First-principles data

Q: What does optB88-vdW on rev-vdW-DF2 geometries give for an ordered monolayer of C6H6O (R-OH → RO* + ½ H2, R = phenyl) on adsorbate-free Al(111) surface (3.63 molecules per nm², 1 per cell) (remark: not checked against measurements; noisy by about 0.05 eV)?
A: The work function of the surface without the monolayer is 4.23 eV.

Q: What does r2SCAN on HSE06 geometries give for iridium in an interstitial position (Ir_i) in sapphire (aluminium oxide) (charge +2, spin 1/2, about Ci symmetry, nucleus: O with 4 Al at 1.85 to 1.99 Å, 4.68 Å from the atom with the most spin, mean of 2 alike)?
A: The e²qQ/h for ¹⁷O is 2.19 MHz and the Voronoi spin population of the atom is 0.006 electrons.

Task: estimate the optB88-vdW on rev-vdW-DF2 geometries result for an ordered monolayer of the alcohol C18H38O (R-OH → RO* + H*, R = octadecyl, H* on a surface anion) on bare tetragonal SrTiO3(001), SrO-ended (4.95 molecules per nm², 3 per cell) (remark: not checked against measurements).
Answer: energy of reaction per attached molecule starting from the unfunctionalised substrate and the gas (negative if downhill) -3.39 eV

Q: What does r2SCAN+rVV10//rev-vdW-DF2 give for the elementary step CH2CHCHCH2* + O* → CH2CHCHCH* + OH* on Rh(100) (remark: the same calculation in rev-vdW-DF2 missed its lab check)?
A: The activation energy Ea (reference: reactants adsorbed separately) is 1.17 eV.

Q: What does transition-state theory on rev-vdW-DF2 with r2SCAN+rVV10's prefactor give for one Ag adatom on monolayer WSe2 stretched biaxially by 3% (remark: the same calculation in r2SCAN+rVV10 missed its lab check on barriers; only a scale, as the barrier is under 3 kT)?
A: The hop frequency per pathway in the easiest direction at 25 °C is 7.8e+10 s⁻¹, the hop frequency per pathway in the easiest direction at 100 °C is 1.3e+11 s⁻¹, the hop frequency per pathway in the easiest direction at 250 °C is 2.2e+11 s⁻¹ and the hop frequency per pathway in the easiest direction at 400 °C is 3e+11 s⁻¹.

Task: estimate the ωB97X-D3(BJ) result for the transition state of the gas-phase ligand exchange MoCp2Cl2 + AlCl3 → MoCpCl3 + AlCpCl2 (singlet path, step 1 of 2) (remark: spin-contaminated).
Answer: scissile Mo–C bond distance 2.21 angstrom, Mayer bond index of the Mo-C bond that the reaction cleaves 1.83, scissile Al–Cl bond distance 2.13 angstrom, Mayer bond index of the Al-Cl bond that the reaction cleaves 0.98, Mo-Cl internuclear distance for the bond formed in going from reactants to products 3.31 angstrom and Mayer bond order of the new Mo–Cl bond made by the reaction 0.19

Task: estimate the r2SCAN+rVV10 result for tetragonal (P42/nmc) Hf0.5Zr0.5O2 with Tm on 6.25% of the cation sites and compensating vacancies on 1.56% of the O sites (stress-free, one quasi-random Hf15Zr15Tm2O63 cell).
Answer: mean Tm charge state from Bader partitioning, positive for electron loss 2.23 e, mean Hf charge state from Bader partitioning, positive for electron loss 2.73 e, mean Zr charge state from Bader partitioning, positive for electron loss 2.70 e and mean O charge state from Bader partitioning, positive for electron loss -1.36 e

Task: estimate the PBEsol on HSE06 geometries result for zirconium-site lanthanum adjacent to zirconium-site tantalum (La_Zr–Ta_Zr) in monoclinic zirconium oxide (charge +1, spin 1/2, about C1 symmetry, nucleus: Zr with 7 O at 2.01 to 2.38 Å, 2.22 Å from the atom with the most spin) (remark: hardly checked against measurements for such a metal; a lower, rearranged state exists; the isotropic part is numerically unsure by about 3 MHz; the isotropic part lacks core polarization).
Answer: isotropic ⁹¹Zr HFCC 4.25 MHz

Q: What does B3LYP-D4/C-PCM give for the first transition state in the aqueous cleavage of the Si-O bond of SiF3-OHf(OH)3 (a cluster model of a silicate of Hf) by HF2⁻ (3 further explicit waters, etchant at 1 mol/L, associative path; at this point: Si-F forms)?
A: The silicon–oxygen separation along the bond to the leaving group is 1.575 angstrom, the magnitude of the imaginary frequency ν‡ is 87 cm⁻¹, the silicon–fluorine separation along the forming bond is 2.420 angstrom and the entering group–reaction centre–leaving group angle is 83 degrees.

Task: estimate the r²SCAN result for oxygen-site fluorine adjacent to a silicon antisite on the hafnium site (F_O–Si_Hf) in hafnium orthosilicate (No. 141) (charge +1).
Answer: Si Bader charge (one atom, 4.2 Å from the defect center) 3.19 e

Task: estimate the HSE06-D3(BJ)//r2SCAN+rVV10 result for the ligand transfer F* + BBr3 → Br* + BFBr2, which hands Br to a top Hf atom (originally bonded to 6 F) on non-crystalline HfF4 (1.39 nm² cell) (remark: r2SCAN+rVV10 missed its lab check on barriers; one site of one small amorphous model).
Answer: reaction barrier with respect to the path's starting point 0.03 eV, transition state energy with respect to the separated reactants -0.37 eV and reverse activation barrier relative to the adsorbed products 0.39 eV

Task: estimate the rev-vdW-DF2 result for an ordered monolayer of the amine C10H6F17N (R-NH2 → RNH2*, R = 1H,1H,2H,2H-perfluorodecyl) on bare WC(0001), ending in W (3.42 molecules per nm², 1 per cell).
Answer: number of gauche torsions along the tails, Ng 0 per cell, average number of bonds to the surface 1 per molecule and N_ads–W_surf bond distance 2.33 angstrom

Task: estimate the r2SCAN + T-matrix and Boltzmann transport result for gallium-site gold (Au_Ga) in IGZO (No. 160) (ordered model, neutral, 1e20 defects/cm³) (remark: this method missed its lab check; the real, disordered material conducts heat much less well).
Answer: average defect scattering rate of 1.5 THz phonons from mass contrast alone 2.7 ns⁻¹

Q: What does TASK give for N_i point defect near the interface of a-Al2O3 on a-InGaZnO4 (1.1 Å into the amorphous InGaZnO4 from interface 1, bonded to 1 Ga + 2 O at charge +3, bonded to 1 Al + 1 Ga + 1 O + 1 Zn at charge -1) (remark: one site in one model; the same calculation in HSE06 missed its lab check)?
A: The defect effective U parameter centered on charge state +1 is 0.47 eV and the defect effective U parameter centered on charge state 0 is 0.55 eV.

Task: estimate the LAK on r2SCAN geometries result for InGaZnO4 (R3m) with Tl on 11.1% of the Zn sites (1.4×10²¹ cm⁻³) (crystal with Ga and Zn in separate layers, periodic array of neutral dopants, at the undoped r2SCAN lattice, no spin-orbit coupling) (remark: the same calculation in HSE06 missed its lab check).
Answer: Drude effective mass in the c direction of the dopant-free host with the same number of electrons in rigid bands 0.518 m_0 and optical mass tensor component normal to c for undoped host bands rigidly filled to the same electron density 0.444 m_0

Task: estimate the PBEsol on HSE06 geometries result for nitrogen-site oxygen adjacent to a nitrogen monovacancy (O_N–V_N) in boron nitride (No. 216) (charge +1, spin 1/2, about Cs symmetry, nucleus: O with 3 B at 1.54 to 1.55 Å, part of the defect, 2.27 Å from the atom with the most spin) (remark: this charge is never the stable one).
Answer: ¹⁷O A_iso -35.5 MHz, electron–nuclear dipolar coupling constant T for ¹⁷O (A∥ = A_iso + 2T) -5.22 MHz, e²qQ/h for ¹⁷O 6.29 MHz and Voronoi spin population of the atom 0.037 electrons

Q: What does RPBE ΔSCF on r2SCAN+rVV10 geometries give for a C atom (in C2H4; bonded to 2 H and C, and to Cu of the surface; one of 2 alike) of the adsorbed product of the step Et* → CH2=CH2* + H* (earlier: Et is adsorbed alone) on bare Cu(111) (coverage 1.14 per nm²) (remark: not checked against measurements; the product may have lower forms)?
A: The vacuum-referenced C 1s binding-energy shift (work function of the adsorbate-free surface added) vs. gas-phase C2H6 (C bonded to 3 H and C) is -2.10 eV.

Task: estimate the transition-state theory on rev-vdW-DF2//r2SCAN+rVV10 result for the reaction O-H* + O-La(C5H5)2* → (O)2La(C5H5)* + CpH (later ligand exchange; following O-H* + LaCp3 → O-La(C5H5)2* + CpH; the grafted La is bonded to one O and two OH of the surface) on OH-functionalized amorphous SiO2 (4.1 groups/nm²) (1.45 nm² cell) (remark: r2SCAN+rVV10 missed its lab check on barriers; a higher saddle may lie on the way; one patch of a glass that a learned potential made).
Answer: log₁₀(k/s⁻¹) for barrier crossing at 100 °C 4.5, log₁₀(k/s⁻¹) for barrier crossing at 200 °C 6.3, log₁₀(k/s⁻¹) for barrier crossing at 300 °C 7.4 and log₁₀(k/s⁻¹) for barrier crossing at 400 °C 8.2

Task: estimate the r2SCAN on HSE06 geometries result for aluminum-site silicon adjacent to aluminum-site titanium (Si_Al–Ti_Al) in wurtzite aluminium nitride (No. 186) (charge -1, spin 3/2, about C1 symmetry, nucleus: Al with 4 N at 1.82 to 1.91 Å, 3.32 Å from the atom with the most spin).
Answer: aluminum-27 nuclear quadrupole coupling eQV_zz/h -5.91 MHz and Voronoi spin population of the atom 0.014 electrons

Q: What does r2SCAN-D4/SMD//B3LYP-D4 give for aqueous In-As scission with HF as the etching species (In(OH)2(H2O)-AsH2 cluster for InAs) (1 further explicit water, etchant at 1 mol/L, a path on which the metal first binds the new group) (remark: this method missed its lab check; the change with temperature is unreliable; the metal has fewer neighbors than in many solids, so may react far more easily than its film; the metal may hold too few waters; ωB97M-V's barriers on metals are below measured ones)?
A: The log10(k_Eyring/s⁻¹) per bond at 80 °C with 1 mol/L etchant is -1.0.

Q: What does r²SCAN give for silicon-site boron adjacent to silicon-site magnesium (B_Si–Mg_Si) in 4H-carborundum (4H polytype, charge -1, C1 symmetry, local vibrational mode: the 3rd highest of 3, mostly of atoms other than the defect's B, in a phonon gap) (remark: the ground state's spin is unsure)?
A: The squared amplitude of the normalized mass-weighted eigenvector on a C atom 1.67 Å from the defect B is 0.32, the squared amplitude of the normalized mass-weighted eigenvector on a C atom 1.78 Å from the defect B is 0.14, the fraction of the mode's kinetic energy on a nearby C atom is 0.10, the KE(defect B)/KE(mode) is 0.07, the squared amplitude of the normalized mass-weighted eigenvector on a C atom 1.76 Å from the defect B is 0.04 and the fraction of the mode's kinetic energy on a nearby Mg atom is 0.02.

Q: What does LAK on r2SCAN geometries give for a Ga atom (bonded to 4 O at 1.84 to 1.96 Å) in amorphous In-Ga-Zn oxide (In:Ga:Zn = 3:2:1) (defect-free, quenched sample 6) (remark: such values missed their lab check; a learned potential made the glass)?
A: The C_Q(⁷¹Ga) is -21.1 MHz.

Task: estimate the r2SCAN+rVV10 result for an O monovacancy close to the am-SiO2/beta-Ga2O3(-201) heterointerface (5.1 Å into the amorphous SiO2 from interface 1, total charge 0, reaction: Si-Si + H2O → Si-OH + H-Si) (remark: one path at one site in one model; an end point may not be fully relaxed; the path dips below its end; not checked against measurements).
Answer: barrier height for the reverse reaction 2.60 eV and reaction energy (negative = exothermic) -1.34 eV

Q: What does rev-vdW-DF2 give for an ordered monolayer of the alkyne C10H18 (R-C≡CH → RCC* + ½ H2, R = octyl) on bare (110)-oriented NiAl surface (4.33 molecules per nm², 1 per cell) (remark: not checked against measurements)?
A: The energy of reaction per attached molecule starting from the unfunctionalised substrate and the gas (negative if downhill) is -1.88 eV, the area-normalized reaction energy with respect to the uncoated substrate and the vapor (negative values favorable) is -8.1 eV/nm² and the work function of the surface without the monolayer is 4.97 eV.